Simulation summary

| compound | symmetry | case | functional | remark | result |
|---|---|---|---|---|---|
| rhombohedral Ni$_{2}$Pt$_{3}$Co$_{2}$ | R3m | - | EAM (force field) | - | G$_{VRH}$ 63.04 GPa; VRH Young's modulus 171.2 GPa; stiffness matrix element C11 297.9 GPa; stiffness matrix element C12 162.3 GPa; stiffness matrix element C13 144.1 GPa; stiffness matrix element C33 313.1 GPa |
| Ba2Sc2O5 | P4/mmm | at 20 GPa | r²SCAN | - | G$_{VRH}$ 68.72 GPa; VRH Young's modulus 184.4 GPa; stiffness matrix element C11 302.6 GPa; stiffness matrix element C12 218.8 GPa; stiffness matrix element C13 132.9 GPa |
| trigonal CdCa$_{2}$O$_{3}$ | P$\bar{3}$m1 | - | SevenNet-0+D3(BJ) (machine-learned potential) | - | G$_{VRH}$ 58.00 GPa; VRH Young's modulus 149.4 GPa; stiffness matrix element C11 203.0 GPa; stiffness matrix element C12 80.59 GPa; stiffness matrix element C13 75.33 GPa; stiffness matrix element C33 188.7 GPa |
| V2RhPt | P4/mmm | - | PET-OMat-S (machine-learned potential) | - | G$_{VRH}$ 113.0 GPa; VRH Young's modulus 290.3 GPa; stiffness matrix element C11 438.9 GPa; stiffness matrix element C12 71.75 GPa; stiffness matrix element C13 162.4 GPa; stiffness matrix element C33 349.8 GPa |
| NpBi | Fm-3m | - | optB88-vdW | doubtful: the cell is unstable against strain in DFT | G$_{VRH}$ 33.33 GPa; VRH Young's modulus 83.29 GPa; stiffness matrix element C11 166.9 GPa; stiffness matrix element C12 -0.30 GPa; stiffness matrix element C44 15.99 GPa; Poisson's ratio from the Hill-averaged bulk and shear moduli 0.250 |
| tetragonal IrCr | P4/mmm | on the lattice of VIr | r²SCAN | doubtful | G$_{VRH}$ 133.8 GPa; VRH Young's modulus 330.1 GPa; stiffness matrix element C11 424.1 GPa; Poisson's ratio from the Hill-averaged bulk and shear moduli 0.234; speed of sound (longitudinal, polycrystalline) 5.102 km/s; polycrystalline shear wave velocity 3.007 km/s |
| monoclinic Pb$_{3}$Rb$_{2}$Te$_{5}$ | C2/m | on the lattice of Rb2Ge3Te5 | PBEsol | - | G$_{VRH}$ 5.66 GPa; VRH Young's modulus 15.71 GPa; Poisson's ratio from the Hill-averaged bulk and shear moduli 0.387; speed of sound (longitudinal, polycrystalline) 2.126 km/s; polycrystalline shear wave velocity 0.914 km/s; θ$_{D}$^el 93.97 K |
| orthorhombic In$_{9}$Ag$_{3}$SrBa$_{2}$ | Fmm2 | - | PET-MAD-S 1.6 (machine-learned potential) | - | G$_{VRH}$ 21.16 GPa; VRH Young's modulus 54.98 GPa; Poisson's ratio from the Hill-averaged bulk and shear moduli 0.299; speed of sound (longitudinal, polycrystalline) 3.285 km/s; polycrystalline shear wave velocity 1.757 km/s; θ$_{D}$^el 192.9 K |
| monoclinic Sn$_{3}$Ag$_{2}$Au$_{4}$ | C2/m | - | PET-OMAD-S (machine-learned potential) | - | G$_{VRH}$ 15.09 GPa; VRH Young's modulus 42.92 GPa; Poisson's ratio from the Hill-averaged bulk and shear moduli 0.422; speed of sound (longitudinal, polycrystalline) 2.955 km/s; polycrystalline shear wave velocity 1.085 km/s; θ$_{D}$^el 136.1 K |
| CS2 | P42/mnm | - | rVV10 | - | G$_{VRH}$ 1.86 GPa; VRH Young's modulus 5.17 GPa; stiffness matrix element C11 7.91 GPa; stiffness matrix element C12 7.34 GPa; stiffness matrix element C13 6.75 GPa |
| monoclinic SnAu$_{2}$SbBi$_{2}$ | Cm | - | PET-MAD-S 1.6 (machine-learned potential) | doubtful: it relaxed to a cell whose proportions differ from the given one's by over 8% | G$_{VRH}$ 6.46 GPa; VRH Young's modulus 18.60 GPa; Poisson's ratio from the Hill-averaged bulk and shear moduli 0.440; speed of sound (longitudinal, polycrystalline) 2.406 km/s; polycrystalline shear wave velocity 0.786 km/s; θ$_{D}$^el 87.88 K |
| orthorhombic ScGa$_{5}$N$_{6}$ | Pmm2 | - | GFN1-xTB (tight binding) | - | G$_{VRH}$ 43.86 GPa; VRH Young's modulus 115.3 GPa; Poisson's ratio from the Hill-averaged bulk and shear moduli 0.314; speed of sound (longitudinal, polycrystalline) 5.482 km/s; polycrystalline shear wave velocity 2.853 km/s; θ$_{D}$^el 412.2 K |